DFT results

formula, system, method, remark, isotropic ⁶⁷Zn hyperfine coupling a [MHz], axial ⁶⁷Zn hyperfine coupling b (A∥ = a + 2b) [MHz]
zincite (zinc monoxide), "Au(Zn), charge +2, spin 1/2, about Cs symmetry, nucleus: Zn with 4 O at 1.93 to 2.05 Å, 2.03 Å from the atom with the most spin", PBEsol on HSE06 geometries, the isotropic part lacks core polarization, -7.36, 0.51